1. YAu4Zn3 [R-3m, rhombohedral], Sc_Y, 1 of 4 replaced: LDA density of electronic states g(E) within roughly 0.4 eV on either side of the Fermi level 0.371 states/eV per atom
2. Ti2In2N [C2/m, monoclinic]: GGA-PBEsol density of electronic states g(E) within roughly 0.4 eV on either side of the Fermi level 0.519 states/eV per atom
3. Sc2Pt2In [P4/mbm, tetragonal], neutral V_Sc, 30-atom supercell: r2SCAN+D3(BJ)+SOC density of electronic states g(E) within roughly 0.4 eV on either side of the Fermi level 0.591 states/eV per atom
4. Sr2PtNSb [P4/mmm, tetragonal], Ca_Sr, 1 of 12 replaced: LDA density of electronic states g(E) within roughly 0.4 eV on either side of the Fermi level 0.303 states/eV per atom